Calculated properties

Formula, Symmetry, System, Method, Remark, Result, experiment
bare Mo(110) surface, -, "reaction MoCl5 → MoCl4* + Cl* at a full inhibitor layer of acetic acid (bound by AcOH → C2H3O* + O* + ½ H2; 3.9 per nm²), less one molecule per cell,, 1.54 nm² cell", optB88-vdW//r2SCAN+rVV10, "not checked against measurements; its electronic state is in doubt; the inhibitors move aside, over an unknown barrier", adsorbed-product state energy with respect to the isolated reactants -4.13 eV, -
gas-phase reaction MoO2Br2 + Si(CH3)(OSiH3)3 → MoO(OSi(OSiH3)3)(CH3)Br2, -, second reactant: a molecular model of a methyl; surface modeled: a low-k organosilicate, ωB97M-V//ωB97X-D3(BJ), not checked against measurements, "molar reaction enthalpy Δ_rH at T = 298 K -37.8 kJ mol⁻¹; ΔG_rxn (100 °C, 1 bar) 35.8 kJ mol⁻¹; ΔG_rxn (200 °C, 1 bar) 56.1 kJ mol⁻¹; ΔG_rxn (300 °C, 1 bar) 76.3 kJ mol⁻¹; ΔG_rxn (400 °C, 1 bar) 96.3 kJ mol⁻¹", -
H-covered Ge(110), -, "reaction H* + H* → H2(g) (recombinative desorption) at two bonded surface atoms (Ge-H and Ge-H), 1.36 nm² cell", r2SCAN+rVV10, this method missed its lab check on barriers, forward activation energy 2.46 eV; ΔE‡_rev (adsorbed products) 1.12 eV, -
the gas-phase reaction GaH2(NEt2) → GaH2(NHEt) + C2H4, -, -, ωB97M-V, -, "absolute wavenumber of the transition state's imaginary normal mode 853 cm-1; r‡(C···H), breaking 1.753 Å; r‡(N···C), breaking 1.562 Å; N-H distance of the forming bond at the TS 1.130 Å", -
bare Ir(111), -, "surface Ir atom (bonded to 9 Ir, and to Cl and Hf of the adsorbate; 0.1 Å above the adsorbate-free surface's top heavy atom) beside intact adsorbed HfCl4, coverage 0.98 per nm²", r2SCAN+rVV10, -, shortest Ir–Ir bond length 2.68 Å; d_max(Ir–Ir) 2.84 Å; surface–adsorbate Ir–Cl bond length 2.47 Å; surface–adsorbate Ir–Hf bond length 3.02 Å, -
gaseous TaCl5(thf), -, name: pentachloro(tetrahydrofuran)tantalum, ωB97M-V//ωB97X-D3(BJ), not checked against measurements; far from the other functionals, vertical IE 10.48 eV, -
"Hf0.5Zr0.5O2 + 6.25 at.% Ce (cation basis), orthorhombic Pbca, antipolar", -, "clamped to the polar phase's (111) plane at -2% biaxial strain, in its own lowest orientation, one quasi-random Hf15Zr15Ce2O64 cell", HSE06 on r2SCAN+rVV10 geometries, not checked against measurements, calculated electronic band gap (counting any defect levels) 4.27 eV, -
oxygen vacancy in TiN(001)/a-ZrO2/TiN(001) stack with 5.2 extra O atoms per nm², -, "7.3 Å from the electrode's outer plane at interface 2, in the amorphous ZrO2, at a site bonded to 3 Zr, 8.6×10¹³ per cm²", DFT-r2SCAN, one site in one model; the defect moves or rebonds away from this site; includes another atom's leaving its site; only metastable here; includes a wider rearrangement of the stack; a lone defect's would differ; not checked against measurements, "formation energy at the Fermi energy of the electrode, using the O2 molecule as the chemical potential reference 2.94 eV; ΔE for O scavenging from this site into an inner N site of the electrode, displaced N towards or into the interface (negative if favourable) 2.74 eV; energy cost of moving oxygen from this site into an existing nitrogen vacancy in the electrode (negative when favourable) -1.80 eV; energy cost of taking O from this site to the nearer interface (negative = energy gain) 1.31 eV", -
Bi_5 cluster supported on a MoS2 monolayer, -, lowest flat-lying form, r2SCAN+rVV10, -, minimum intra-cluster Bi-Bi bond length 2.83 Å; d_min(S_surf) 3.39 Å; total Bader charge of the cluster 0.34 e; Σm_Hirshfeld over the cluster atoms (spin only) 0.8 μ_B; adhesion energy relative to the free cluster frozen in its supported geometry (positive = bound) 1.08 eV, -
"amorphous MoO3 slab with a surface OH density of 4.1 per nm², modeling the native oxide on molybdenum", -, "reaction [C2H5O]* + MoCl5 → Cl* + [C2H5O]MoCl4 at a full inhibitor layer of ethanol (bound by EtOH + OH* → C2H5O* + H2O; 3.4 per nm²), 1.46 nm² cell, gas at 10 Pa", transition-state theory on HSE06-D3(BJ)//r2SCAN+rVV10, "not checked against measurements; from a constrained structure, not a true saddle; in the adsorbed product the ligand only bridges to the surface; one patch of a glass that a learned potential made; the products lie above the transition state; with estimated vibrations", log10(k_rev/s⁻¹) at 400 °C 10.5, -
dissociation AlH2(Me-amd)* → AlH2* + Me-amd* on the Al/Ir-terminated IrAl(110) surface, -, "Me-amd: N,N'-dimethylacetamidinate", optB88-vdW//rev-vdW-DF2, "the same calculation in rev-vdW-DF2 missed its lab check; the barrier may be far too high, as the path may not begin at the reactant's lowest pose; DFT didn't follow the whole path", "transition-state level on the energy profile, with the gas-phase reactant as zero -2.04 eV", -
OH-terminated α-cristobalite SiO2(101) bearing 4.9 single Si–OH groups per square nanometer, -, "surface O atom (bonded to Si, and to Si of the adsorbate; level with the adsorbate-free surface's top heavy atom) beside the adsorbed product of the step O-H* + SiMe2(NMe2)2 → O-SiMe2(NMe2)* + HNMe2, coverage 0.61 per nm²", r2SCAN ΔSCF on r2SCAN+rVV10 geometries, "its lab check passed, but had no case like this; the product may have lower forms", "O 1s binding energy (referenced to the vacuum level of the adsorbate-free surface, calibrated to one measured line) 537.68 eV; O 1s chemical shift referenced to the substrate's own O 1s line -0.29 eV; O 1s BE shift from the substrate line (initial-state part only) -0.23 eV; final-state (screening) contribution to the O 1s binding energy shift from the substrate line -0.06 eV", -
(-111)-oriented monoclinic ZrO2 after surface hydroxylation (4.5 × 10¹⁴ OH/cm² in bridging sites), -, "intact adsorbed EtSH, coverage 0.75 per nm²", r2SCAN on r2SCAN+rVV10 geometries, "at best metastable, as a reacted form is lower", adsorbate-induced VL shift vs. the surface before adsorption -0.26 eV, -
monoclinic hafnium oxide, -, "substitutional Sc on the Hf site paired with substitutional C on the O site, charge +3, at a 3-fold site of O, C1 symmetry, local vibrational mode: the highest of 3, mainly a stretch of O-C", HSE06 at r2SCAN's lattice, "its lab check passed, but had no case like this", harmonic wavenumber 1315 cm-1, -
amorphous InGaZnO4 cooled from the melt at 3 K/ps, -, "O atom (bonded to 2 In and 1 Ga; to 3 In and 1 Ga without the defect; 1.79 Å from the defect) at an O vacancy (charge +2; the missing O was bonded to 1 In, 1 Ga and 2 Zn; nearest metals Zn at 2.1 Å, Zn at 2.2 Å, Ga at 2.2 Å, In at 2.3 Å and Ga at 2.9 Å)", DFT-r2SCAN, such values missed their lab check; a learned potential made the glass, C_Q (e²qQ/h) of ¹⁷O 4.92 MHz; η (EFG) 0.43, -
1T-hafnium ditelluride, -, r2SCAN structure, DFT-PBEsol, "without dispersion, so weakly bound layers or chains may lie too far apart; it has a gap, or nearly one, in some functional, so may be no metal; the lattice has imaginary phonons at 295 K in one or more functionals", Fermi velocity averaged over the Fermi surface 4.64 ×10⁵ m/s, -
Si(110) slab with one H adsorbed on each Si atom of the top layer, -, "reaction Si-H* + BCl3 → Si-Cl* + BHCl2, 1.25 nm² cell", r2SCAN+rVV10, this method missed its lab check on barriers, activation barrier from the adsorbed state 1.01 eV; transition-state energy relative to the separated reactants 0.74 eV, -
the reaction RhCl(CO)2* + AlI3* → AlClI3* + Rh(CO)2* on Al/Rh-terminated RhAl(110), -, -, harmonic transition-state theory on r2SCAN+rVV10//rev-vdW-DF2, "the same calculation in rev-vdW-DF2 missed its lab check on barriers; close to its periodic image, so may depend on the cell's size; no saddle, as the path falls straight to the products", "lg(k_f/s⁻¹) at 200 °C, site-normalised, unit coverages -12.1; lg(k_f/s⁻¹) at 300 °C, site-normalised, unit coverages -7.7; lg(k_f/s⁻¹) at 400 °C, site-normalised, unit coverages -4.7; log₁₀(k_−1/s⁻¹), reverse step, per site with θ = 1 for each reacting adsorbate, T = 300 °C -11.1", -
cleavage of the Si–O bond by aqueous OH⁻ in the Si(OSiH3)(OH)F-OSiH3 cluster model of SiO2, -, "3 further explicit waters, etchant at 1 mol/L, associative path", r2SCAN-D4/SMD//B3LYP-D4, this method missed its lab check, activation free energy at 25 °C (largest rise from the reactants or any earlier minimum) 53.4 kJ mol⁻¹; log10 of the Eyring rate constant per bond (s⁻¹) at 25 °C and 1 M etchant 3.4, -
the gas-phase reaction TiH(OtBu)3 → Ti(OtBu)2 + tBuOH, -, -, PBE0-D3(BJ), not checked against measurements, ΔH(298 K) of reaction 270.4 kJ mol⁻¹; reaction entropy at a temperature of 298 K and a pressure of 1 bar 217 J/(mol K), -
fcc rhodium, -, -, r2SCAN+SOC, not checked against measurements, "λ_e-ph 0.412; transport lambda from the Eliashberg transport spectral function, 2∫α²_trF(ω)/ω dω 0.441; logarithmically averaged phonon energy ħω_log 21.2 meV", "electron–phonon coupling constant = 0.27 (empirical, from tunnelling, Tc and specific heat)"
C, Fd-3m, "Sc on C's site, in its lowest form at each charge", DFT-r2SCAN, -, "relaxation volume for q = -1, E_F at the VBM 13.8 Å^3; relaxation volume ΔV_rel of the -1 charge state, Fermi energy at the conduction band edge 13.0 Å^3; change in formation energy per unit tensile biaxial strain in the (001) plane for charge state -1 with the Fermi level at the valence band maximum -695 meV/%; formation energy strain slope, uniaxial tension ∥ [110], q = -1, E_F − E_VBM = 0 -343 meV/%", -
hydroxylated alpha-Al2O3 (0001) surface with 15.3 bridging OH groups per square nanometre, -, "reaction O-H* + Al(OiPr)3 → O-Al(OiPr)2* + iPrOH (first ligand exchange), 1.37 nm² cell", rev-vdW-DF2//r2SCAN+rVV10, not checked against measurements; other bonds change too, reaction energy from separated reactants to separated products -1.44 eV, -
2H-aluminum nitride, -, "N antisite on the Al site, net spin 2 μB at charge -2 and 1 μB at charge -3, in a metastable form at charge -3", DFT-r2SCAN, this method missed its lab check, (2-/3-) triple acceptor level above the valence band 3.56 eV; (2-/3-) triple acceptor level below the conduction band 1.34 eV, -